First-principles data

| formula | case | method | remark | ⁶⁷Zn quadrupolar coupling constant C_Q [MHz] |
|---|---|---|---|---|
| elemental silicon | substitutional zinc, charge 0, spin 1, about C3v symmetry, nucleus: Zn with 4 Si at 2.34 to 2.45 Å, part of the defect and with the most spin | PBEsol on HSE06 geometries | the ground state is unsure; sensitive to the k-mesh; rough, as it's sensitive to the k-mesh | -23.3 |